HISS gives an O-vacancy defect close to the Al₂O₃-on-InAs(001) interface (InAs termination: In) (1.1 Å into the amorphous Al2O3 from interface 2, the lower cation-terminated (001) face of InAs against Al2O3, at a site bonded to 2 Al + 1 In) (remark: one site in one model; one charge is only metastable; not converged with the cell's size; a lower structure may be missing; the same calculation in HSE06 missed its lab check) a transition level above valence band of InAs (+2/+1) of 1.22 eV and a transition level above valence band of InAs (+2/0) of 0.92 eV.

r²SCAN predicts that interstitial H near the interface of HfO2 on In-terminated InAs(001) (1.8 Å into the InAs from interface 1, the upper cation-terminated (001) face of InAs against HfO2, bonded to 1 O at charge +1, bonded to 1 In at charge -1) (remark: one site in one model; one charge is only metastable; its depth differs with its charge; the same calculation in HSE06 missed its lab check) has a transition level above valence band of InAs (+1/0) of 2.12 eV and a transition level above valence band of InAs (+1/-1) of 1.04 eV.